orthorhombic Zr₃Co₄Ge₂Si₂ in Immm, No. 71 / r2SCAN / K0: 162 GPa
monoclinic Nb₂VC₂ in C2/c, No. 15 / r2SCAN / K0: 227 GPa